At the PBEsol on HSE06 geometries level, a Si dangling bond (backed by two Si and one O) (charge 0; spin moment 1 μB; 0.8 Å into the Si from the interface; nearest its centre are Si at 0.0 Å, O at 1.6 Å and Si at 2.3 Å) in a stack of atomistic model 3 of SiO2 on the (001) surface of silicon (remark: atoms' shifts narrowly missed their lab check; one small model of the interface) shows a defect-induced initial-state ΔEB(Si 2p) for one atom at a distance of 4.0 Å from the defect center of 0.01 eV.